## H2 adsorbed on the (111) face of rhodium with an existing adlayer of 1.3 acac/nm², 1.57 nm² cell, acac: acetylacetonate
optB88-vdW//rev-vdW-DF2 results
remark: the same calculation in rev-vdW-DF2 missed its lab check on clean surfaces; it may split as it lands; the clean surface's cell may differ in width
change in E_ads with respect to the pristine surface (positive = less strongly bound): 0.01 eV

## bare Si(100), with buckled dimers (p(2×2)), surface Si atom (bonded to 3 Si, and to O of the adsorbate; 0.3 Å below the adsorbate-free surface's top heavy atom) beside reacted MoOCl4 (split into Cl2MoO (on Si) and 2 × Cl (on Si)), coverage 0.85 per nm²
r²SCAN+rVV10 results
remark: other products may be lower
d_min(Si–Si): 2.35 Å
maximum Si–Si bond length: 2.58 Å
distance from surface Si to the bonded O atom of the adsorbate: 1.71 Å

## Al(CH2CHCH2)(CH3) adsorbed on the Al/Co-terminated CoAl(110) surface
rev-vdW-DF2 results
closest Al(ads)–Co(surf) contact: 2.27 Å
minimum Al-Al bond length between adsorbate and surface: 2.80 Å
closest C(ads)–Co(surf) contact: 2.06 Å
largest Al-C bond length inside the adsorbate: 2.46 Å
longest intra-adsorbate C-C bond length: 1.49 Å

## orthorhombic antipolar Hf0.5Zr0.5O2 (space group No. 61, Pbca) containing titanium on 6.25% of its cation sites, clamped to the polar phase's (001) plane at +1% biaxial strain, in its own lowest orientation, one quasi-random Hf15Zr15Ti2O64 cell
PBEsol results
remark: not checked against measurements
shortest lattice parameter of the pseudocubic cell: 4.949 Å
intermediate-length cell edge in the pseudocubic setting: 5.064 Å
length of the longest pseudocubic cell edge: 5.286 Å

## c-indium oxide, Zn-H pair (Zn_In–H_i), charge +1, spin 1/2, on the In site with 6 O at a mean 2.19 Å, about C1 symmetry, nucleus: In with 6 O at 2.14 to 2.21 Å, 2.16 Å from the atom with the most spin
HSE06 results
remark: the isotropic part lacks core polarization
smallest-magnitude principal component of the indium-115 hyperfine interaction: -117 MHz
intermediate-magnitude principal value of the ¹¹⁵In hyperfine tensor: -120 MHz
principal ¹¹⁵In hyperfine coupling constant of largest magnitude: -129 MHz

## H_i defect in amorphous Ga-Zn oxide, cation ratio Ga:Zn = 5:1, 174-atom sample no. 2
HISS results
remark: a learned potential made the glass; the activation energy is too high, to judge by measurements
macroscopic migration barrier, highest saddle on the easiest long-range path minus deepest-site energy, q = +1: 1.09 eV

## monoclinic hafnium oxide (space group No. 14), Se incorporated on the O sublattice (Se_O), on the O site with 3 Hf neighbours at a mean 2.08 Å, net spin 1 μB at charge +1 and 0 μB at charge 0
r²SCAN results
remark: it has rearranged away from the named sites; one charge is never the lowest (negative U)
ΔQ (+1/0): 3.02 amu^½ Å
largest atom displacement on changing charge state, +1/0: 0.24 Å

## amorphous SiO2 with OH (rearranged, 4.1 HCl adsorbed per nm²), removal of one surface atom as H2O(g), 1.45 nm² cell
RPBE//r²SCAN+rVV10 results
remark: not checked against measurements; a rebuilt layer, which a real surface needn't reach; an upper bound; one patch of a glass that a learned potential made
minimum removal energy over the sites sampled, any ligands coming from the surface: 0.52 eV

## 2H-MoS2 (space group P63/mmc), O on S's site next to Ta on Mo's site, 2H polytype, at the measured lattice, charge -1, Cs symmetry, local vibrational mode: the highest of 3
r²SCAN results
harmonic ¹⁶O → ¹⁸O isotope shift for the defect O atom: -26.5 cm⁻¹

## dangling bond of Ge3≡Ge• type near the Ge(001)/GeO2 interface, 0.9 Å into the Ge from interface 1, total charge 0, reaction: Ge• + HF → Ge-F + H
HSE06 + transition-state theory with a kT/h prefactor results
remark: one path at one site in one model; a route with other bond changes is lower; more than one step, with one saddle converged; not checked against measurements
log10(k_f/s⁻¹) with zero-point energy correction at 125 °C: -7.5
log10(k_f/s⁻¹) with zero-point energy correction at 400 °C: 1.0

## a-InGaZnO4 (cooling rate 270 K/ps), Ga atom (bonded to 5 O; 3.21 Å from the defect) at an O vacancy holding two H (charge +2; as one H on metal and a hydroxyl; the missing O was bonded to 1 In, 1 Ga and 2 Zn; nearest metals Ga at 1.8 Å, In at 2.1 Å, Zn at 2.4 Å, Zn at 2.5 Å and In at 3.5 Å)
LAK on r²SCAN geometries results
remark: such values missed their lab check; a learned potential made the glass
⁷¹Ga quadrupolar coupling constant C_Q: 21.7 MHz

## a Ga dangling bond (backed by three N) with added H near the interface of SiO2 on the polar faces of Al0.25Ga0.75N, 0.5 Å into the Al0.25Ga0.75N from interface 1, the metal face, (0001), of Al0.25Ga0.75N against SiO2
HSE06 results
remark: one site in one model; a lower structure may be missing; the passivant doesn't stay bonded at the defect; the defect moves or rebonds away from this site; this method missed its lab check
defect transition level (+2/0) above E_V of Al0.25Ga0.75N: 1.99 eV

## wurtzite AlN co-doped with Zn (4.17% of cation sites) and Hf (4.17% of cation sites), stress-free, one quasi-random Al44Zn2Hf2N48 cell
r²SCAN results
ε_⊥(0) relative to c at fixed strain: 8.14
c-axis static dielectric constant, strain-clamped: 9.86

## non-crystalline Al2O3 with 7.2 surface OH groups per square nanometer, reaction O-H* + WCl5 → O-WCl4* + HCl at a full inhibitor layer of aniline (bound by aniline + OH* → C6H6N* + H2O; 4.5 per nm²), less one molecule per cell,, 1.11 nm² cell
HSE06-D3(BJ)//r²SCAN+rVV10 results
remark: not checked against measurements; a surface atom is drawn up, over an unknown barrier; an unconfirmed saddle; one patch of a glass that a learned potential made; the slab has a lower form
E_TS relative to the separated reactants: 1.11 eV
activation energy from the adsorbed state: 1.92 eV
increase in TS energy caused by the inhibitor, relative to the uninhibited surface, each at its best site: 2.65 eV

## zinc-blende indium phosphide (space group No. 216), Sc incorporated on the In sublattice (Sc_In), in the growth that favours it most, with chemical potentials relative to the elements of -3.43 eV for Sc and -0.71 eV for In
r²SCAN+rVV10 with HSE06 band edges results
remark: not checked against measurements
formation energy (charge 0, Fermi level at VBM): 1.34 eV
formation energy (charge -1, Fermi level at VBM): 3.64 eV
defect formation energy with E_F halfway between the VBM and CBM: 1.34 eV

## monoclinic gallium oxide, N incorporated on the O sublattice (N_O), on the O site with 3 Ga neighbours at a mean 1.91 Å, net spin 1 μB at charge +2 and 0 μB at charge +1, in a metastable form at charge +1
r²SCAN results
remark: from an extrapolated curve; such barriers missed their lab check, and real ones can be far lower
Marcus barrier height for electron trapping at the defect with charge +2: 0.01 eV

## Cu3Au-type HfIr3, averaged over orientations, single crystal with fully diffuse surfaces
r²SCAN + a Boltzmann size-effect model results
remark: not checked against measurements; its bulk resistivity comes from a calculation that missed its lab check
thin-film resistivity at 295 K and 5 nm thickness: 19.2 μΩ cm
thin-film resistivity at 295 K and 10 nm thickness: 15.0 μΩ cm
thin-film resistivity at 295 K and 20 nm thickness: 12.7 μΩ cm
thin-film resistivity at 295 K and 50 nm thickness: 11.4 μΩ cm

## (110) surface of tungsten carrying 3.5 Cl per nm² on the terrace, etch step *WOCl3 + *Cl → WOCl4(g) (the W is an adatom, and takes Cl from the terrace), 1.13 nm² cell
rev-vdW-DF2//r²SCAN+rVV10 results
remark: not checked against measurements; its electronic state is in doubt; the initial surface has a lower form
reaction energy to the adsorbed product in its lowest form found: 0.76 eV

## rutile-phase TiO2 containing 1 Sc in place of Ti and 1 F in place of O per 8 formula units, lowest arrangement found, stress-free, space group Imm2, the ideal rutile cell's axes a ≤ b, single domain at 0 K and fixed strain
LDA results
remark: the same calculation in r2SCAN+rVV10 missed its lab check; undoped rutile TiO2 comes out much too soft
minimum principal static relative permittivity: 74.6
intermediate principal static dielectric constant: 88.0
static relative permittivity ε_r (maximum principal value): 114

## gaseous RuH(PF3)⁺, triplet, cation of: hydrido(trifluorophosphine)ruthenium
ωB97M-V//ωB97X-D3(BJ) results
remark: the singlet is spin-contaminated, so the true gap is probably about twice this
electronic energy of the singlet state with respect to the triplet state: 0.29 eV

## F_O in amorphous In-Ga-Zn-O (In:Ga:Zn = 1:3:2), at an O site originally bonded to Ga at 1.89 Å, Zn at 1.99 Å, Zn at 1.99 Å, Zn at 2.00 Å, Fermi level at the conduction band minimum, against ½F2 and ½O2
HISS results
remark: a learned potential made the glass; not checked against measurements; one site in one model; the ion has left its site, so it's more like an interstitial near a neutral vacancy; includes a lasting rearrangement of the glass
E_form, charge state -1: 0.56 eV

## unsupported (001) thin film of brookite-phase TiO2 with 6 cation layers, indexed on a 9.2 × 5.4 × 5.1 Å cell, with 2 HCl taken up on each face per 50 Å² cell
r²SCAN on r²SCAN+rVV10 geometries results
remark: not checked against measurements; these methods wrongly put other TiO2 phases below rutile
total energy minus the energies of bulk rutile (P42/mnm) and isolated HCl at 0 K: 63.7 meV per cation
bulk energy of the corresponding polymorph with respect to rutile (P42/mnm): -28.7 meV per cation

## acid attack by aqueous H3O⁺ on Si(OH)3-OH that hydrolyzes its Si-O bond, 3 further explicit waters, etchant at 1 mol/L, an alternative to the lowest path found, associative path
LC-ωPBE-D3(BJ)/SMD//B3LYP-D4 results
remark: this method missed its lab check; probably too high, as the hydronium must stay beside the bond
ΔG‡(25 °C, largest rise from reactants or any earlier minimum): 74.8 kJ/mol

## H-terminated Si(001)-(2×1), reaction GeCl2(g) + H* → GeHCl2* (insertion in a surface bond) at a surface Ge atom next to Si, 2.36 nm² cell
transition-state theory on r²SCAN+rVV10 results
remark: not checked against measurements
log10(r/s⁻¹) per free site from the gas at 1 Torr and 400 °C: -3.2
log10(r/s⁻¹) per free site from the gas at 1 Torr and 600 °C: -2.2
log10(r/s⁻¹) per free site from the gas at 1 Torr and 800 °C: -1.4
log10(r/s⁻¹) per free site from the gas at 1 Torr and 1000 °C: -0.9
log10 of the rate constant (s⁻¹) for reaction from the adsorbed state at 400 °C: 3.6
log10 of the rate constant (s⁻¹) for reaction from the adsorbed state at 600 °C: 5.6